DFT results

## MgHg2Te3 in Imm2, #44, (010) face, 13.8 Å thick film
LAK results
electron affinity (EA): 4.23 eV